Calculated properties

Formula, Space group, Case, Functional, Remark, "Activation energy for Mo-vacancy-mediated diffusion at equilibrium under Mo-rich conditions, referenced to the most stable site [eV]", "Equilibrium activation energy for diffusion by the Mo vacancy mechanism, relative to its most stable site (C-rich limit) [eV]"
dimolybdenum carbide (Mo2C), Pbcn, "dissolved Cr, element-rich limits at μi = μi(pure element) or where a vacancy formation energy reaches zero, other compounds neglected", RPBE on r²SCAN geometries, the same calculation in r2SCAN missed its lab check, 4.92, 4.65